Simulation summary

Formula	Space group	Method	Result
orthorhombic InHg$_{2}$CuS$_{4}$	#31	r²SCAN+rVV10	ρ$_{calc}$ 6.33 g/cc; energy above the lowest-energy combination of other phases 21 meV atom⁻¹; atomization energy per atom 2.97 eV atom⁻¹; density of states at the Fermi level 0.00 per eV per atom
monoclinic VAgF$_{6}$	#12	r2SCAN	ρ$_{calc}$ 3.93 g/cc; energy above the lowest-energy combination of other phases 9 meV atom⁻¹; atomization energy per atom 4.15 eV atom⁻¹